{"compound": "boron monoselenide", "system": "2D sheet", "method": "LDA", "theoretical energy gap [eV]": 2.5}
{"compound": "Zn4TeSSe2", "space_group": "P2221", "system": "2 + 2 superlattice", "method": "HSE", "theoretical energy gap [eV]": 2.1}